DFT results

At the SevenNet-0+D3(BJ) (machine-learned potential) level, an isolated sheet of cadmium(II) chloride (CdCl2) (in-plane uniaxial ε = +2%, ⊥ shortest lattice translation) shows an E(ε) − E(0) of 1.308 meV per atom and a σ2D (uniaxial, tensile positive) of 0.482 N/m.
At the rigid-ion Morse (force field) level, ilmenite zinc tin trioxide ((0001) in-plane biaxial strain of +1%) shows an E(ε) − E(0) of 2.414 meV per atom and an average in-plane stress (tensile positive) of 3.402 GPa.